Simulation summary

Formula, Case, Method, Remark, Result
the aqueous cleavage of the Si-N bond of Si(NH2)2(OH)-NHSiH3 (a cluster model of silicon nitride) by water (helped by NH4⁺), "3 further explicit waters, etchant at 1 mol/L, associative path", PBE0-D3(BJ)/SMD//B3LYP-D4, this method missed its lab check, "Gibbs energy of the fourth transition state relative to the separated reactants (Si-N breaks, 25 °C) 6.2 kJ/mol; Gibbs energy of the product complex relative to the separated reactants (25 °C) -59.8 kJ/mol"
H3O⁺-assisted cleavage of the Si–N bond of SiF3-NHSiH3 (a Si3N4 model cluster) by H3PO4 in water, "3 extra explicit H2O, [preassociated etchant] = 1 M, associative mechanism", PBE0-D3(BJ)/SMD//B3LYP-D4, this method missed its lab check, "Gibbs energy of the fourth transition state relative to the separated reactants (Si-N breaks and H transfer, 25 °C) 21.3 kJ/mol; Gibbs energy of the product complex relative to the separated reactants (25 °C) -42.3 kJ/mol"
aqueous cleavage of the Si-N bond of Si(NH2)2(OH)-NHSiH3 (a cluster model of silicon nitride) by NH2OH (by its O), "associative pathway, 3 additional explicit waters, etchant concentration 1 mol/L", r2SCAN-D4/SMD//B3LYP-D4, this method missed its lab check, "Gibbs energy of the fourth transition state relative to the separated reactants (Si-N breaks, 25 °C) 29.6 kJ/mol; Gibbs energy of the product complex relative to the separated reactants (25 °C) -34.0 kJ/mol"
the aqueous cleavage of the Si-Ge bond of SiH(GeH3)(OH)-GeH3 (a cluster model of SiGe) by HF2⁻, "3 further explicit waters, etchant at 1 mol/L, associative path", ωB97M-V/C-PCM//B3LYP-D4, "this method missed its lab check; in ωB97M-V/SMD it lies below a neighboring minimum, so is no barrier from that side", "Gibbs energy of the fourth transition state relative to the separated reactants (H transfer, 25 °C) 22.4 kJ/mol"
the aqueous cleavage of the Si-O bond of SiF3-OSi(CH3)3 (a cluster model of a silylated oxide or low-k film) by acid hydrolysis with H3O⁺, "3 further explicit waters, etchant at 1 mol/L, associative path", ωB97M-V/C-PCM//B3LYP-D4, this method missed its lab check; the vibrations don't confirm a saddle, "Gibbs energy of the fourth transition state relative to the separated reactants (Si-O breaks, 25 °C) 88.5 kJ/mol"
Si–O bond cleavage in SiF3-OGe(OH)3 (a cluster model of SiGe oxide) by HF and H3O⁺ in aqueous solution, "3 extra explicit H2O, [preassociated etchant] = 1 M, associative mechanism", PBE0-D3(BJ)/SMD//B3LYP-D4, this method missed its lab check, "Gibbs energy of the fourth transition state relative to the separated reactants (Si-O breaks, 25 °C) 34.0 kJ/mol; Gibbs energy of the product complex relative to the separated reactants (25 °C) 20.9 kJ/mol"
the aqueous cleavage of the Si-N bond of Si(NH2)2F-NHSiH3 (a cluster model of silicon nitride) by NH3, "3 further explicit waters, etchant at 1 mol/L, associative path", LC-ωPBE-D3(BJ)/SMD//B3LYP-D4, "this method missed its lab check; in ωB97M-V/SMD it lies below a neighboring minimum, so is no barrier from that side", "Gibbs energy of the fourth transition state relative to the separated reactants (H transfer, 25 °C) 56.9 kJ/mol"
acid hydrolysis of the Si–O bond in the SiO2 cluster model SiF3-OSi(OSiH3)3 by aqueous H3O⁺, "associative pathway, 3 additional explicit waters, etchant concentration 1 mol/L", LC-ωPBE-D3(BJ)/SMD//B3LYP-D4, "this method missed its lab check; probably too high, as the hydronium must stay beside the bond", "Gibbs energy of the fourth transition state relative to the separated reactants (Si-O breaks, 25 °C) 67.0 kJ/mol; Gibbs energy of the product complex relative to the separated reactants (25 °C) 53.8 kJ/mol"
Si–O bond cleavage in the silicon oxynitride cluster model Si(NH2)2(OH)-OSiH3 by H3PO4 in aqueous solution, "associative pathway, 3 additional explicit waters, etchant concentration 1 mol/L", ωB97M-V/C-PCM//B3LYP-D4, "this method missed its lab check; in ωB97M-V/SMD it lies below a neighboring minimum, so is no barrier from that side", "Gibbs energy of the fourth transition state relative to the separated reactants (2 H transfers, 25 °C) 6.1 kJ/mol"
water-induced splitting of the Si–N linkage of Si(NHSiH3)(NH2)2-NH2 (a molecular model of silicon nitride) in aqueous media, "in neat water with 3 additional explicit waters, associative route", r2SCAN-D4/SMD//B3LYP-D4, this method missed its lab check, "Gibbs energy of the fourth transition state relative to the separated reactants (Si-N breaks, 25 °C) -14.9 kJ/mol; Gibbs energy of the product complex relative to the separated reactants (25 °C) -64.5 kJ/mol"
Ge–O bond cleavage by aqueous F⁻ in GeF3-OSiH3 (a cluster model of SiGe oxide), "associative pathway, 3 additional explicit waters, etchant concentration 1 mol/L", r2SCAN-D4/SMD//B3LYP-D4, this method missed its lab check, "Gibbs energy of the fourth transition state relative to the separated reactants (Ge-O breaks, 25 °C) -52.1 kJ/mol; Gibbs energy of the product complex relative to the separated reactants (25 °C) -78.9 kJ/mol"
the aqueous cleavage of the Ta-O bond of TaO(OH)2-OTaO(OH)2 (a cluster model of Ta2O5) by HO2⁻ (keeping its O-O bond), "3 further explicit waters, etchant at 1 mol/L, a path on which the metal first binds the new group", ωB97M-V/C-PCM//B3LYP-D4, "this method missed its lab check; no saddle was found, so a constrained structure stands in for it; in ωB97M-V/SMD it lies below a neighboring minimum, so is no barrier from that side; includes the metal's uptake of water; the metal may hold too few waters; forms with a further bridge, which can be much lower, were left out", "Gibbs energy of the fourth transition state relative to the separated reactants (Ta-O breaks, 25 °C) -127.9 kJ/mol"